Computed values

Formula & Case & Functional & Nearest surface Mo distance from adsorbate O [Å] & Maximum O–H bond distance in the adsorbate [Å] \\
\hline
H2O adsorbed on Mo(321) precovered with 6.3 I per nm² & 1.11 nm² cell & rev-vdW-DF2 & 2.26 & 0.99 \\